At the WC level, Ga substituting for Sn in Li2ZnSnS4 (I-4) (1 in 4) shows a substitutional energy of 0.6 eV. According to CHGNet 0.3.0+D3(BJ) (machine-learned potential), a sheet of 1T-SnSe2 (P-3m1) (3 layers) has a cleavage energy Ecl of 0.4 J m-2. At the DFT (PBEsol) level, a (110) slab of fluorite CdF2 (7.7 Å film) shows a VBM depth below vacuum of 7.5 eV. When CdF2 (Fm-3m) is measured, the ionisation energy is 11.7 eV (photoemission threshold, Ar-sputtered and annealed surface, UPS). At the PBE+D3(BJ) level, Cr substituting for Bi (site 1 of 2) in Bi2Se3 (Pnma) (12.5% Cr) shows a total magnetic moment per cell of 3 μ_B and a maximum local spin moment of 3.049 μ_B. According to HSE06@PBE, a (010) slab of ordered Ge0.5Sn0.5O2 (Cmmm) (13.3 Å film) has a VBM depth below vacuum of 8.8 eV. At the DFT (PBE) level, ordered InAs0.5P0.5 (P-4m2) shows a density ρ of 4.973 g/cm³, an avg. NN distance rNN of 2.616 Å, an average distance from As to its 4 nearest neighbors of 2.660 Å and an average distance from P to its 4 nearest neighbors of 2.601 Å. At the DFT (PBE) level, a (11-20) slab of NiAs-type ZrTe (5.6 Å film) shows a work function of 3.7 eV. At the PET-MAD-S 1.6 (machine-learned potential) level, neutral F at an interstitial site in WTiSe2Te2 (P-6m2) (24-atom cell, from the pure elements) (remark: doubtful: it includes the strain energy of another functional's geometry) shows an energy of formation of -1.4 eV.